Calculated properties

At the r²SCAN level, a neutral H interstitial in K3TaNb2O9 (Amm2) (30-atom cell) shows a theoretical largest gap near EF of 2.237 eV and a theoretical energy separation between the highest filled and lowest empty states of 0.000 eV.